Compound  Theory  Remark  Edge-diffusion jump rate per path along the base of the step at 25 °C [s⁻¹]  Edge-diffusion jump rate per path along the base of the step at 100 °C [s⁻¹]  Edge-diffusion jump rate per path along the base of the step at 250 °C [s⁻¹]  Edge-diffusion jump rate per path along the base of the step at 400 °C [s⁻¹]
a single Fe adatom at a B step (with a triangular microfacet) of Rh(111)  transition-state theory on RPBE with PBEsol's prefactor  the same calculation in r2SCAN+rVV10 missed its lab check on barriers  310000  7.5e+06  2.8e+08  2.1e+09
Bi monomer at an A step (square microfacet) on Co(0001)  transition-state theory on r2SCAN+rVV10 with RPBE's prefactor  this method missed its lab check on barriers  4.3e+07  3.5e+08  3.9e+09  1.5e+10
isolated Co adatom at the B-type step (triangular microfacet) on Au(111)  transition-state theory on RPBE with r2SCAN+rVV10's prefactor  the same calculation in r2SCAN+rVV10 missed its lab check on barriers  9.8e+07  7.6e+08  7.9e+09  2.9e+10